First-principles data

NbSeS (space group R3m, No. 160), 1 + 1 superlattice; HSE06+D3(BJ); elastic constant C33: 84.53 GPa; elastic constant C44: 20.63 GPa; Poisson's ratio (Hill average): 0.233